Computed values

amorphous Na2Si2O5, reaction Na-O + NH3 → Na-NH2 + H-O of one molecule with one Na-O bond, at one 2.24 Å bond picked as typical, with the attacked Na bonded to 5 O, and the leaving O to 1 Si and 3 Na at angles of 86°, 116° and 120° to the bond; r2SCAN on r2SCAN+rVV10 geometries (remark: not checked against measurements; a learned potential made the glass; other bonds change too; the search is unsure in glasses with a metal; includes a lasting rearrangement of the glass); energy of the unreacted molecule adjacent to the bond vs. the isolated molecule and guest-free glass 0.31 eV
bare iridium (111) substrate, band of the C-H stretch of CH bonded to two C and Ir (2 modes per cell) at the reacting site after the step Pt(MeCp)Me3 → Pt(MeCp)Me2* + Me*, computational cell 1.0 nm² in area; rev-vdW-DF2 (remark: other bonds also changed, which the equation doesn't show; the product may have lower forms); average interatomic distance in the bonds that stretch 1.105 Å
the gas-phase dissociation SeCl(OSiMe3)⁺ → Se(OSiMe3) + Cl⁺; ωB97M-V//ωB97X-D3(BJ) (remark: not checked against measurements); dissociation energy (T = 0 K) 7.44 eV
AlAs (F-43m), Al vacancy at the As core of the 30° Shockley partial, Burgers vector 1/6⟨112⟩, line along ⟨110⟩, glide plane (111), core structure: glide set, with its core atoms paired along the line, one defect per 16.1 Å of line; r2SCAN; lowest-energy site to core center distance (q = -2) 2.3 Å; excess Voronoi volume of its most stable site in the clean dislocation core, for charge state -2 7.2 %
non-crystalline In–Ga–Zn oxide with [In]:[Ga]:[Zn] = 1:4:1, O atom (bonded to 3 Ga; 3.63 Å from the defect) at an O vacancy holding one H (charge +1; as H on metal; the missing O was bonded to 2 Ga; nearest metals Ga at 1.8 Å, Ga at 2.4 Å, Zn at 2.7 Å, Ga at 2.9 Å and Zn at 3.0 Å); r2SCAN (remark: not checked against measurements; a learned potential made the glass; without the cell's charged background, about 0.2 eV higher per unit of positive charge; with the core hole its sign may differ); O 1s binding energy shift in the initial-state approximation, relative to the O mean in the pristine film 0.04 eV; initial-state O 1s core-level binding energy shift relative to the same atom in the defect-free structure 0.03 eV
am-Al2O3 with a surface OH concentration of 7.2 per nm², C atom (bonded to 3 H and C; one of 6 alike) of intact adsorbed Mo(NtBu)2(NMe2)2, adsorbed at an areal density of 0.45/nm²; r2SCAN on r2SCAN+rVV10 geometries (remark: one small patch, and a learned potential made the glass; the surface is metastable, as it has a lower form; at best metastable, as a reacted form is lower; a bond of the surface opens); ground-state Bader charge of C 0.02 e; Bader charge on core-ionised C, counting the hole's positive charge -1.09 e; Bader electron gain ΔN of the adsorbate in response to core ionization (overestimates the transferred charge) 0.07; range of initial-state C 1s core-level shifts among like atoms (max − min) 0.52 eV
CH2CH2OH adsorbed on Ru(0001) with a precoverage of 2.9 CH2CHCH2 nm⁻², slab area 1.02 × 10⁻¹⁴ cm² per cell; rev-vdW-DF2; d_min(C–Ru), adsorbate C to surface Ru 2.17 Å; d_min(O–Ru), adsorbate O to surface Ru 2.28 Å; largest C-H bond length inside the adsorbate 1.14 Å; r(C–C) within the adsorbate 1.52 Å; length of the C–O bond in the adsorbed state 1.45 Å; length of the O–H bond in the adsorbed state 0.99 Å
[In(C6H4O2)3]3- (solvent: water), distorted octahedral, singlet, ligand bound by 6 phenolic O; ligand, in any protonation state: catecholate; B3LYP-D4/C-PCM with no outer waters; maximum harmonic frequency ω_max 3181 cm^-1
Cl on O's site in amorphous In-Ga-Zn oxide (In:Ga:Zn = 1:1:2), at an O site originally bonded to In at 2.04 Å, Zn at 2.07 Å, Zn at 2.10 Å, In at 2.17 Å; r2SCAN (remark: a learned potential made the glass; not checked against measurements; one site in one model; includes a lasting rearrangement of the glass); V_O filling energy per ½Cl2 (charge 0 vacant, +1 occupied, εF at the CBM, negative if energy is released) -2.68 eV
planar-constrained hexagonal h-GaN with 8.33% of the cations replaced by Be and 8.33% by Hf, unstressed, disorder represented by a single Ga40Be4Hf4N48 quasirandom cell; HSE06 on r2SCAN+rVV10 geometries (remark: this method missed its lab check); theoretical band gap (counting any defect levels) 2.66 eV
hydroxylated (-111) surface of monoclinic HfO2 with 2.3 terminal OH/nm² and 2.3 bridging OH/nm², band of the antisymmetric Hf-O stretch of O bonded to two Hf (one mode per cell) at the reacting site before the step (O)2HfCl2* + H2O → (O)2HfCl(OH)* + HCl (earlier: HfCl4 binds at O-H and loses Cl as HCl, then the grafted group loses Cl as HCl to another O-H), computational cell 1.3 nm² in area; rev-vdW-DF2; average interatomic distance in the bonds that stretch 1.930 Å
single N adatom on bare CoSi2(111), ending in a Si-Co-Si trilayer; RPBE (remark: not checked against measurements); adatom binding energy relative to the free atom (negative = bound) -4.243 eV
bare Cu(111), N atom (in C4H12N2Ti; bonded to 2 C and Ti; one of 2 alike) of the adsorbed product of the step Ti(NMe2)3* → Ti(NMe2)2* + NMe2* (earlier: Ti(NMe2)4 dissociates at its bond to NMe2), coverage 1.14 per nm²; r2SCAN+rVV10 (remark: the product may have lower forms); internuclear distance of the nitrogen-carbon bond 1.45 Å; internuclear distance of the nitrogen-titanium bond 1.92 Å; height relative to the topmost heavy atom of the surface before adsorption 3.5 Å
3C-carborundum (No. 216), interstitial N, q = +1, spin state 2S = 2; HSE06 (remark: from a small supercell, whose images affect the defect strongly); smallest eigenvalue of the on-site force-constant matrix of N 8.0 eV/Å²; on-site force constant of N along the intermediate principal axis 30.1 eV/Å²; maximum principal value of the onsite force-constant tensor Φii of the nitrogen atom 56.3 eV/Å²
bare Rh(111), ordered monolayer of the carboxylic acid C13H10O2 (R-COOH → RCOO* + ½ H2, R = biphenyl-4-yl), 4.6 molecules per nm², 2 per cell; optB88-vdW on rev-vdW-DF2 geometries (remark: not checked against measurements); ΔE_rxn per molecule (vs uncoated surface + gas, negative if favourable) -1.87 eV
Nb on W's site beside C on S's site in free-standing monolayer 2H-WS2; dielectric-dependent range-separated hybrid r2SCAN (remark: such values missed their lab check); (-/2-) defect level above the top of the valence band 2.75 eV; (-/2-) defect level below the bottom of the conduction band 0.18 eV; charge-state transition energy E(-1/-2) on the absolute vacuum scale -3.69 eV